DFT results

| crystal | space group | system | theory | average nearest-neighbor distance [angstrom] | slab thickness between the outermost nuclei [angstrom] | closest atom–atom distance [angstrom] |
|---|---|---|---|---|---|---|
| LaIn3Bi2 | C2/c | (001) surface, 9.2 Å film | DFT-r2SCAN | 3.104 | 7.319 | 2.950 |